Computed values

compound  symmetry  system  method  shear elastic modulus [GPa]  elastic modulus (E) [GPa]  experiment
Mg3Mo2O6  C2/m  -  r2SCAN+U  104  254  -
As8Ca5  C2/m  -  r2SCAN  34  82  -
Nb3Ni2Si3  Cmcm  -  r2SCAN  111  285  -
BiNbO4  Cc  -  r2SCAN  20  46  -
CoSe2  Pbca  -  r2SCAN  54  137  -
Mo3Mn  Fm-3m  -  r2SCAN  87  229  -
SiO2  C2/m  no spin  r2SCAN+rVV10  27.3  64.6  SiO2 (amorphous): shear modulus = 30 GPa; SiO2 (amorphous, fused silica): Young's modulus = 72 GPa (298 K)
IrMn2Pt  Cmmm  -  r2SCAN  107  270  -